Calculated properties

freestanding (011)-oriented HfO2 thin film 7 cation layers thick, cut from the ferroelectric orthorhombic Pca2_1 phase, without surface passivation, polar axis along [001] | r2SCAN+rVV10 (remark: not checked against measurements; it may have no barrier to the lower form; only metastable) | cation layer 7 effective coordination number (layers numbered from the +P face) 5.3
unsupported (100) nanosheet comprising 8 cationic layers of t-ZrO2 (P42/nmc), hkl in the 3.6 × 3.6 × 5.2 Å cell setting, O → 2 F substitution at a coverage of 3 per 37 Å² on each surface | r2SCAN+rVV10 (remark: not checked against measurements; it may have no barrier to the lower form; only metastable) | effective coordination number (ECoN) of cation layer 7 from the higher-vacuum-level surface 6.9 | effective coordination number (ECoN) of cation layer 8 from the higher-vacuum-level surface 5.8
freestanding (011)-oriented Hf0.5Zr0.5O2 thin film 8 cation layers thick, cut from the ferroelectric orthorhombic Pca2_1 phase, polar axis: c, ordering: alternate Hf and Zr planes, adsorbate loading per face: 1 HCl per 37 Å² | r2SCAN+rVV10 (remark: not checked against measurements; it may have no barrier to the lower form; only metastable) | cation layer 7 effective coordination number (layers numbered from the +P face) 6.3 | cation layer 8 effective coordination number (layers numbered from the +P face) 5.8